DFT results

At the r2SCAN with spin–orbit coupling level, FeRh3Ga2 (No. 123) shows a spin-only saturation magnetization μ₀M_s of 0.62 T.
At the r2SCAN with spin–orbit coupling level, MnNi12Sn3 (No. 123) shows a spin-only saturation magnetization μ₀M_s of 0.41 T.
According to r2SCAN with spin–orbit coupling, MnCo5Al4 (No. 123) has a spin-only saturation magnetization μ₀M_s of 0.49 T.
At the r2SCAN with spin–orbit coupling level, Co7Ir (No. 225) shows a spin-only saturation magnetization μ₀M_s of 1.81 T.
At the r2SCAN with spin–orbit coupling level, Na2CuHgF8 (No. 2) shows a spin-only saturation magnetization μ₀M_s of 0.07 T.
According to r2SCAN with spin–orbit coupling, Ni3VS4 (P-43m) has a spin-only saturation magnetization μ₀M_s of 0.24 T.
At the r2SCAN with spin–orbit coupling level, Fe3Ni2 (Immm) shows a spin-only saturation magnetization μ₀M_s of 2.07 T. In experiments on Fe0.6Ni0.4 (alloy, L1_0, P4/mmm), the saturation magnetisation is 1.847 T (film, partially ordered, alternate monolayer deposition).
At the r2SCAN with spin–orbit coupling level, FeIrCuGa (No. 216) shows a spin-only saturation magnetization μ₀M_s of 0.72 T.
According to r2SCAN with spin–orbit coupling, Mn3Co8Si5 (No. 221) has a spin-only saturation magnetization μ₀M_s of 1.15 T.
According to r2SCAN with spin–orbit coupling, CaCr2O4 (Fd-3m) has a spin-only saturation magnetization μ₀M_s of 0.85 T.
At the r2SCAN with spin–orbit coupling level, Eu2GeI6 (No. 162) shows a spin-only saturation magnetization μ₀M_s of 0.44 T.
At the r2SCAN with spin–orbit coupling level, MgFeRh2 (No. 123) shows a spin-only saturation magnetization μ₀M_s of 0.93 T.
According to r2SCAN with spin–orbit coupling, L21 Co2ZrSn has a spin-only saturation magnetization μ₀M_s of 0.38 T. In experiments on it, the saturation moment per atom is 0.378 μB (L2_1).